Simulation summary

When the (V_La–N_O) defect complex in A-La2O3 (charge state +1, 4-fold coordinated O site, C1 symmetry) is calculated with r²SCAN, the mean separation of the defect's nitrogen atom from 2 neighbouring oxygen atoms is 1.372 Å and the total spin magnetic moment is 1 μB.